The (1 0 0) face of HfNb2Si2 [P4/mbm] (10.2 Å slab) was studied in DFT-r2SCAN, where its work function equals 4.1 eV.
A (100)-oriented film of AlCo2Ti (around 9 Å in thickness, indices relative to the ordered structure's axes, outermost Al exchanged for Ni) was studied in DFT-PBEsol (remark: doubtful: the cells may be in different spin or electronic states, so their differences needn't come from the stated change), where its work function equals 4.2 eV.
Within DFT-r2SCAN, the (11-20) surface of Ni2AuSn4 [R-3m] (6.3 Å film) is found to have a work function of 4.4 eV.
Within HISS, a (100)-oriented film of MoTa4 (film thickness ~11 Å, {210}-oriented with respect to the parent cubic axes, Ni in place of the outermost Ta) is found to have a work function of 4.5 eV.
Within HISS, a (100)-oriented film of C2NiSc (approximately 8 Å thick) is found to have a work function of 3.7 eV.
Bismuth substituting for tin (BiSn) in a sheet of ordered Sn0.5Ge0.5Se2 (1 of 4 replaced) was studied in DFT-r2SCAN, where its work function equals 6.1 eV.
Within DFT-r2SCAN, a (10-10)-oriented film of AgLuSn (≈8 Å thick, Ag → Li substitution at the outermost Ag sites) is found to have a work function of 3.7 eV.
The (1 0 1) face of BiN2U2 [I4/mmm] (7.4 Å slab) was studied in DFT (LDA), where its work function equals 2.6 eV.
Within v2-sregTM, the (0001) face of Ru3Ta [P6_3/mmc] (8.7 Å slab) is found to have a work function of 4.7 eV.
A (100)-oriented film of NbPt (≈9 Å thick, Nb → Ti substitution at the outermost Nb sites) was studied in DFT-HSE06, where its work function equals 4.2 eV.
Within MS0, the (001) surface of SrIn2Bi [Pmmn] (15.2 Å film) is found to have a work function of 3.3 eV.
Within DFT-HSE06, the (0 1 0) face of Al6Ni5Pt [Cmmm] (6.2 Å slab) is found to have a work function of 4.8 eV.
A nanosheet of IrNi3Se8 [P-3m1] (3 layers thick) was studied in r2SCAN+rVV10, where its work function equals 5.4 eV.
Within DFT-r2SCAN, the (110) surface of Rh2ZnGe [P4/mmm] (6.4 Å film) is found to have a work function of 4.7 eV.
The (1 1 0) face of Mn5Ta4Ti [P4/mmm] (6.4 Å slab) was studied in DFT-PBEsol, where its work function equals 4.7 eV.
The (10-10) face of FePt2 [P6_3/mmc] (14.9 Å slab) was studied in DFT-HSE06, where its work function equals 4.6 eV.
Within DFT-HSE06, the (1 1 0) face of Au3GaMg4 [P4/mmm] (11.6 Å slab) is found to have a work function of 4.1 eV.
Within DFT-HSE06, the (0 0 1) face of Au2Pd5Zn2 [C2/m] (11.3 Å slab) is found to have a work function of 5.0 eV.
The (001) surface of Sc2ZrN3 [Immm] (19.1 Å film) was studied in r2SCAN+D3(BJ), where its work function equals 2.1 eV.
Within DFT-r2SCAN, the (010) surface of TiAlV2C4 [C2/m] (5.9 Å film) is found to have a work function of 4.2 eV.
The (1 1 0) face of CaPb [P4/mmm] (15.1 Å slab) was studied in SOGGA, where its work function equals 3.0 eV.
Within r2SCAN-L, the (10-10) face of AlPd3Sc2 [P-3m1] (11.7 Å slab) is found to have a work function of 3.8 eV.
Within SG4, the (11-20) face of CHfNbSn [P-3m1] (8.2 Å slab) is found to have a work function of 3.7 eV.
Within DFT-PBEsol, a (110)-oriented film of Cs2NiRh2S4 (around 8 Å in thickness, indices relative to the ordered structure's axes, outermost S exchanged for O) is found to have a work function of 2.6 eV.
The (1 0 0) face of Pt4Ti [Imma] (7.9 Å slab) was studied in DFT-HSE06, where its work function equals 4.9 eV.
The (10-10) surface of YScPt [P-62m] (18.3 Å film) was studied in r2SCAN+SOC, where its work function equals 2.8 eV.
The (1 1 1) face of Cd3Zr [Pm-3m] (12.5 Å slab) was studied in DFT-PBEsol, where its work function equals 3.7 eV.
Within DFT (LDA), a (001)-oriented film of Pd2Te (≈12 Å thick, Pd → Ag substitution at the outermost Pd sites) is found to have a work function of 4.4 eV.
Within DFT-r2SCAN, the (10-10) face of BFeTa [P-62m] (15.3 Å slab) (remark: doubtful) is found to have a work function of 3.8 eV.
Within r2SCAN+rVV10, the (110) surface of Pt5Pd3 [P4/mmm] (5.9 Å film) is found to have a work function of 5.5 eV.
A (100) film of Pt5Ag6 (about 9 Å thick ({211} on the underlying cubic axes), with Pd for the outermost Pt) was studied in DFT-PBEsol, where its work function equals 4.9 eV.
The (0 1 0) face of Rh3ScY2 [Cmmm] (14.1 Å slab) was studied in DFT-PBEsol, where its work function equals 3.5 eV.